First-principles data

Task: estimate the r²SCAN result for WP4 in C2/c.
Answer: lattice parameter along the a axis 5.327 Å, unit-cell edge length b 11.14 Å and cell parameter along the c axis 5.876 Å

Q: What does HSE give for Mg10LaPd2 in P-1?
A: The electronic DOS in a window of about ±0.4 eV centered on the Fermi energy is 0.434 states/eV per atom.

Task: estimate the MS-PBEl result for Cu substituting for Co in Ta4RhCo in P4/mcc (1 in 4) (remark: doubtful: it includes the strain energy of another functional's geometry).
Answer: energy of substitution 1.11 eV

Task: estimate the WC result for orthorhombic CoPtSn8 in C222, no. 21 (remark: doubtful: it includes the strain energy of another functional's geometry).
Answer: energy of mixing ΔE_mix (reference states: PtSn4 and CoSn4, both in space group Ccce) -9.714 meV atom⁻¹

Task: estimate the BEEF-vdW result for YLu3As2SbBi in Pm.
Answer: electronic DOS in a window of about ±0.4 eV centered on the Fermi energy 0.174 states/eV per atom

Task: estimate the mBEEF result for rhombohedral Al3Ga4N7 in R3m, no. 160 (remark: doubtful: it includes the strain energy of another functional's geometry).
Answer: formation energy from the elements -1.03 eV atom⁻¹

Q: What does GFN1-xTB (tight binding) give for a neutral native germanium interstitial in orthorhombic Ge13Sn in Imm2, no. 44 (28-atom host supercell)?
A: The electronic DOS in a window of about ±0.4 eV centered on the Fermi energy is 0.258 states/eV per atom.

Q: What does GGA-PBEsol give for Zr4Cr2Ti5Mn in Amm2?
A: The polycrystalline P-wave velocity is 4.916 km/s, the polycrystalline shear wave velocity is 1.657 km/s and the Debye temperature derived from elastic moduli is 219.1 K.

Task: estimate the BLYP result for a neutral phosphorus antisite on the gallium site in monoclinic ordered Ga0.5Al0.5BP2 in Cm, no. 8 (32-atom host supercell).
Answer: theoretical maximum bandgap in the neighbourhood of the Fermi energy 0.435 eV and theoretical E_LUMO − E_HOMO 0.435 eV

Task: estimate the DFT-LDA result for Mn substituting for Co (site 1 of 2) in Co4NiSi10 in I4/mmm (25% Mn).
Answer: electronic DOS in a window of about ±0.4 eV centered on the Fermi energy 0.420 states/eV per atom, spin polarization ratio near the Fermi energy -19.94 %, total spin magnetic moment of the cell 1.646 μB and max. atomic spin moment ms 1.499 μB

Task: estimate the r²SCAN result for a (11-20) slab of trigonal C2Hf2NTa in P3m1, no. 156 (4.8 Å thick).
Answer: surface energy γ 3.54 J m-2

Task: estimate the vdW-DF3-opt2 result for an atomically thin sheet of rhombohedral CSe3Ta3 in R-3, no. 148 (1 monolayer).
Answer: formation energy from the elements -0.68 eV atom⁻¹

Q: What does GGA-PBEsol give for Ti4InGa in C2/m?
A: The incompressibility is 121 GPa.

Task: estimate the r²SCAN result for cobalt replacing platinum in Cr3Si-type Mo3Pt (sublattice concentration 1/8).
Answer: lattice parameter along the a axis 4.973 Å, average distance from the impurity site to the 12 nearest atoms 2.734 Å and relative change in mean atomic volume -0.674 %

Task: estimate the DFT-LDA result for lead replacing gallium (site 2 of 3) in trigonal Ga3In2N6Sc in P3m1, no. 156 (doped with 16.7% lead) (remark: doubtful).
Answer: total spin magnetic moment of the cell 0.466 μB and max. atomic spin moment ms 0.121 μB

Q: What does WC give for a (0 1 0) slab of monoclinic As2CoRh in P21/m, no. 11 (7.0 Å thick)?
A: The work function Φ is 5.12 eV.

Q: What does r2SCAN+D3(BJ) give for a neutral vacant yttrium site (next to 2 Ca and 10 Y) in tetragonal CaY8 in I4/mmm, no. 139 (Y-rich case, periodic cell with 27 atoms)?
A: The formation energy E_f is 1.62 eV.

Task: estimate the HSE12 result for a (1 0 0) slab of tetragonal Ag2LaSn2 in I4/mmm, no. 139 (9.0 Å thick).
Answer: theoretical bandgap energy 0.00 eV

Q: What does r²SCAN give for monoclinic Ag2Cu4In3PdSn2 in Pm, no. 6?
A: The electronic DOS in a window of about ±0.4 eV centered on the Fermi energy is 0.350 states/eV per atom.

Q: What does GGA-PBEsol give for N substituting for O (next to 1 Al and 1 Mo) in Sr3Al2MoO9 in P-3m1 (11.1% N) (remark: doubtful: the moment doesn't fit the electron count, so bands are partly filled on this k-mesh)?
A: The theoretical maximum bandgap in the neighbourhood of the Fermi energy is 1.955 eV and the theoretical E_LUMO − E_HOMO is 0.000 eV.

Q: What does optB88-vdW give for a neutral vacant zirconium site (site 2 of 2) in tetragonal InPd12Zr3 in P4/mmm, no. 123 (32-atom supercell, elemental reference states) (remark: doubtful: it includes the strain energy of another functional's geometry)?
A: The formation energy E_f is 4.79 eV.

Q: What does GGA-PBEsol give for PtPd3Cu3 in R-3?
A: The incompressibility is 199 GPa.

Q: What does r2SCAN+D3(BJ) give for triclinic ClRe3S11Ta3 in P1, no. 1 (pair arrangement: intermediate)?
A: The electronic DOS in a window of about ±0.4 eV centered on the Fermi energy is 0.239 states/eV per atom.

Q: What does HSE give for tin replacing indium in cubic In2Zn in Fm-3m, no. 225 (sublattice concentration 1/16)?
A: The energy of substitution is 0.17 eV.